DFT results

When a single Co adatom on the Mo(110) surface whose outermost layer is one-quarter Bi is calculated with PBEsol (remark: not checked against measurements; the adatom is metastable, as it's lower once it enters or rearranges the surface; functionals disagree on its spin; the added element's arrangement is assumed), the minimum activation energy for surface diffusion by hopping is 1.190 eV.
We ran PBEsol on a single Mg adatom on Si(100)-(2×1), with one OH and one H on each dimer, and every OH on the same side of the row (remark: the same calculation in r2SCAN+rVV10 missed its lab check on barriers; the adatom is only metastable, as it can react with the surface) and found that its minimum activation energy for surface diffusion by hopping is 0.434 eV and its activation energy for adatom hopping in the second easiest direction is 0.895 eV.
We ran r2SCAN+rVV10 on a lone Fe ad-atom on W(110) (remark: this method missed its lab check on barriers) and found that its minimum activation energy for surface diffusion by hopping is 0.504 eV.
We ran HSE06//r2SCAN+rVV10 on an isolated Sn adatom on single-layer MoTe2 (remark: the same calculation in r2SCAN+rVV10 missed its lab check on barriers; functionals disagree on its spin) and found that its minimum activation energy for surface diffusion by hopping is 0.105 eV.
We ran RPBE on a single Ag adatom on Ta(110) under 1.5% of biaxial tension (remark: not checked against measurements) and found that its minimum activation energy for surface diffusion by hopping is 0.240 eV.
We ran rev-vdW-DF2 on an isolated Hf adatom on single-layer WSe2 (remark: the same calculation in r2SCAN+rVV10 missed its lab check on barriers; the adatom is metastable, as it's lower once it enters or rearranges the surface) and found that its minimum activation energy for surface diffusion by hopping is 0.660 eV.
We ran r2SCAN+rVV10 on isolated Ti(ads) on biaxially strained Ru(0001) (ε = −3%, compressive) (remark: not checked against measurements) and found that its minimum activation energy for surface diffusion by hopping is 0.370 eV.
We ran rev-vdW-DF2 on a single Na adatom on bare InAs(110) (remark: the same calculation in r2SCAN+rVV10 missed its lab check on barriers) and found that its minimum activation energy for surface diffusion by hopping is 0.232 eV and its activation energy for adatom hopping in the second easiest direction is 0.565 eV.
We ran rev-vdW-DF2 on a Ta monomer on bare RuAl(110) (remark: the same calculation in r2SCAN+rVV10 missed its lab check on barriers) and found that its minimum activation energy for surface diffusion by hopping is 1.710 eV.
We ran PBEsol on V/Ag(111) (single adatom) (remark: the same calculation in r2SCAN+rVV10 missed its lab check on barriers) and found that its minimum activation energy for surface diffusion by hopping is 0.036 eV.
When a single Nb adatom on Nb(100) is calculated with r2SCAN+rVV10 (remark: this method missed its lab check on barriers), the minimum activation energy for surface diffusion by hopping is 0.827 eV.
When an isolated Ir adatom on monolayer MoS2 under 3% biaxial tensile strain is calculated with r2SCAN+rVV10 (remark: this method missed its lab check on barriers), the minimum activation energy for surface diffusion by hopping is 0.577 eV.